DFT results

compound & case & functional & remark & segregation energy at the most stable site, relative to a substitutional site in bulk Rh (negative = favorable segregation) [eV] \\
\hline
Cu at the Σ5 (310)[001] symmetric tilt grain boundary in fcc Rh & one solute atom per 0.91 nm² & PBEsol & the same calculation in r2SCAN missed its lab check & -0.21 \\